Computed values

formula	case	functional	remark	result
ferroelectric o-phase (Pca21) HfO2 (001) layer between two grounded W (110) contacts	8 cation planes thick, bcc W strained to fit the film, abrupt single-domain model, polarization counted from cubic fluorite, with 1/2 O removed and 1/2 N added for each outermost cation at its top interface, polarized away from the top interface	TASK on r2SCAN+rVV10 geometries	the same calculation in HSE06 missed its lab check	electron barrier (interface that the polarization points away from) 2.28 eV; electron barrier (interface that the polarization points toward) 2.86 eV; hole barrier (interface that the polarization points away from) 3.59 eV; hole barrier (interface that the polarization points toward) 3.01 eV
the aqueous cleavage of the In-O bond of In(OH)2(H2O)-OIn(OH)2(H2O) (a cluster model of In2O3) by water	3 further explicit waters, in pure water, hydrolysis	PBE0-D3(BJ)/SMD//B3LYP-D4	this method missed its lab check; the change with temperature is unreliable; the metal has fewer neighbors than in many solids, so may react far more easily than its film; the metal may hold too few waters; ωB97M-V's barriers on metals are below measured ones; forms with a further bridge, which can be much lower, were left out	log10 of the Eyring rate per bond in s⁻¹ (80 °C, in pure water) 9.0; log10 of the Eyring rate per bond in s⁻¹ (160 °C, in pure water) 9.6